{"formula": "ordered Hg0.4Zn0.6Se", "sg": "R3m, No. 160", "xc": "DFT-PBEsol", "remark": "without LO-TO splitting", "highest zone-center phonon frequency [cm-1]": 228}
{"formula": "ordered Zr0.5Ti0.5GeO4", "sg": "Immm, No. 71", "xc": "DFT-r2SCAN", "lattice constant a [Å]": 5.954, "lattice constant b [Å]": 6.444, "lattice constant c [Å]": 6.573, "density [g/cm³]": 5.430, "mean distance to the nearest neighbour [Å]": 1.924}
{"formula": "Rb2TaNbO6", "sg": "Amm2", "xc": "DFT-r2SCAN", "remark": "doubtful: it includes the strain energy of another functional's geometry", "formation energy [eV/atom]": -2.80}
{"formula": "MgTi2Zr", "sg": "P4mm", "xc": "DFT-r2SCAN", "resistivity times mean free path, ρλ (along c) [10⁻¹⁶ Ω m²]": 25.11}